Calculated properties

The etch step PF3(g) → F (on 1 Si) + PF2 (on 1 Si) (PF3 breaking its P-F bond) on clean Si(100)-p(2×2) with asymmetric dimers (1.18 nm² supercell) was studied in transition-state theory on RPBE//r²SCAN+rVV10 (remark: not checked against measurements; a higher saddle may lie on the way), where its common logarithm of the rate in s⁻¹ per empty site for crossing the barrier from the gas at 1 Torr and 250 °C equals -2.3, its common logarithm of the rate in s⁻¹ per empty site for crossing the barrier from the gas at 1 Torr and 600 °C equals -0.5, its log10 of the rate constant in s⁻¹ for passage from the adsorbed state through the TS at 25 °C equals 3.5 and its log10 of the rate constant in s⁻¹ for passage from the adsorbed state through the TS at 250 °C equals 7.6. Within B3LYP-D4/C-PCM, aqueous Si-O scission with HCl as the etching species (SiF3-OSiH3 cluster for SiO2) (associative route in 1 M pre-associated etchant with 3 extra explicit solvent waters) (remark: this method missed its lab check) is found to have a Gibbs free energy increase at 25 °C between the two points that define the ωB97M-V barrier of 86.0 kJ mol⁻¹. A C atom (bonded to O, and to Ti of the surface) of intact adsorbed CO on bare TiN(100) (coverage 0.86 per nm²) was studied in PBEsol ΔSCF on r²SCAN+rVV10 geometries (remark: not checked against measurements), where its ΔBE(C 1s) vs. C bonded to O in CO(g) (adsorbate-free surface work function Φ added) equals -7.72 eV. Within harmonic transition-state theory on optB88-vdW//rev-vdW-DF2, the reaction SiH3SiH* → SiH3* + SiH* on Si/Ti-terminated C54-TiSi2(131) (axes a < b < c) (remark: the same calculation in rev-vdW-DF2 missed its lab check on barriers; an adsorbate has partly split) is found to have a log10 of the rate constant of the forward reaction in s⁻¹ at 200 °C of 11.8, a log10 of the rate constant of the forward reaction in s⁻¹ at 300 °C of 11.9 and a log10 of the rate constant of the forward reaction in s⁻¹ at 400 °C of 12.1. hexagonal Li2CuP (P63/mmc, No. 194) (r2SCAN-relaxed structure) was studied in LAK + Boltzmann transport with a constant relaxation time (remark: the same calculation in r2SCAN missed its lab check on Hall coefficients for a constant mean free path; so anisotropic that a polycrystal's value can lie far from the mean), where its low-field Hall coefficient R_0 for H ∥ a at T = 295 K equals -40.7 ×10⁻¹⁰ m³/C, its low-field ordinary Hall coeff. (295 K, B ∥ c, n-type negative) equals 18.0 ×10⁻¹⁰ m³/C and its ordinary R_H at 295 K (low-field limit, directional average, negative if electron-like) equals -21.1 ×10⁻¹⁰ m³/C. t-HfO2 (P42/nmc) (ε_xx = ε_yy = -3% referred to the polar phase's (111) plane, this phase's own lowest-energy orientation) was studied in DFT (r2SCAN) (remark: the same calculation in r2SCAN+rVV10 missed its lab check; the tetragonal cell is distorted, and is tetragonal only on average), where its average low-frequency dielectric constant at constant strain equals 20.4, its clamped out-of-plane static dielectric constant, with the fourfold axis tilted about 55° from the normal equals 11.3, its lowest principal static dielectric constant at constant strain equals 11.1, its intermediate principal value of the clamped static dielectric tensor equals 16.2 and its largest principal low-frequency dielectric constant, clamped (fixed strain) equals 33.7. P substituting for Cu at the (211) twin boundary in θ-CuAl2 (with 1.36 solute atoms per square nanometre) was studied in RPBE (remark: not checked against measurements; may include another fault beside the boundary), where its minimum E_seg with respect to an equivalent bulk CuAl2 site (negative if bound) equals -0.21 eV. Within RPBE//rev-vdW-DF2, the reaction Mo(CH2CHCH2)Cp(CO)* → MoCp(CO)* + CH2CHCH2* on Mo(110) is found to have a forward activation barrier from the adsorbed reactant of 0.20 eV.